DFT results

| compound | case | method | remark | result |
|---|---|---|---|---|
| borophosphosilicate glass with three B and two P to 14 Si (modelled as Si28B6P4O75) | reaction B-O + H2S → B-SH + H-O of one molecule with one B-O bond, at one 1.37 Å bond picked for a low transition state, with the attacked B bonded to 3 O, and the leaving O to 1 B and 1 Si at an angle of 118° to the bond | PBE0-D3(BJ) on r2SCAN+rVV10 geometries | the glass is a bond-switching model; the attacked bond doesn't fully break; a higher saddle may lie on the way | calculated E$_g$(Γ) at the transition state 6.85 eV |
| amorphous GeSe | reaction Ge-Se + HCl → Ge-Cl + H-Se of one molecule with one Ge-Se bond, at one 2.4 Å bond picked as typical, with the attacked Ge bonded to 2 Se and 2 Ge, and the leaving Se to 2 Ge at an angle of 96° to the bond | PBE0-D3(BJ) on r2SCAN+rVV10 geometries | a learned potential made the glass; the attacked bond doesn't fully break | calculated supercell band gap at Γ in the product state 1.81 eV |